When the gas-phase reaction TaI5 → TaI4 + I is calculated with PBE0-D3(BJ), the bond strength as the dissociation enthalpy at T = 298 K is 185.7 kJ/mol and the molar reaction entropy Δ_rS_m at 298 K and 1 bar is 143 J/(mol K).
When the gas-phase reaction InCl2Br → InCl2 + Br is calculated with PBE0-D3(BJ) (remark: not checked against measurements), the bond strength as the dissociation enthalpy at T = 298 K is 304.8 kJ/mol and the molar reaction entropy Δ_rS_m at 298 K and 1 bar is 132 J/(mol K).
When the gas-phase reaction BMe2(SMe) → BMe2 + SMe is calculated with PBE0-D3(BJ) (remark: not checked against measurements), the bond strength as the dissociation enthalpy at T = 298 K is 434.8 kJ/mol and the molar reaction entropy Δ_rS_m at 298 K and 1 bar is 175 J/(mol K).
We ran PBE0-D3(BJ) on the gas-phase reaction TiCp(OtBu)3 → TiCp(OtBu)2 + OtBu (remark: not checked against measurements) and found that its bond strength as the dissociation enthalpy at T = 298 K is 336.7 kJ/mol and its molar reaction entropy Δ_rS_m at 298 K and 1 bar is 207 J/(mol K).
When the gas-phase reaction GaMe2(vinyl) → GaMe2 + vinyl is calculated with PBE0-D3(BJ) (remark: not checked against measurements), the bond strength as the dissociation enthalpy at T = 298 K is 341.9 kJ/mol and the molar reaction entropy Δ_rS_m at 298 K and 1 bar is 167 J/(mol K).
We ran r2SCAN-D4//PBE0-D3(BJ) on the gas-phase reaction BH2Et → BHEt + H (remark: not checked against measurements) and found that its bond strength as the dissociation enthalpy at T = 298 K is 414.6 kJ/mol.
When the gas-phase reaction SnBr3 → SnBr2 + Br is calculated with ωB97M(2)//PBE0-D3(BJ), the bond strength as the dissociation enthalpy at T = 298 K is 137.0 kJ/mol.
We ran r2SCAN-D4//PBE0-D3(BJ) on the gas-phase reaction WCl3(NMe2)3 → WCl2(NMe2)3 + Cl (remark: the functionals disagree widely) and found that its bond strength as the dissociation enthalpy at T = 298 K is 304.5 kJ/mol.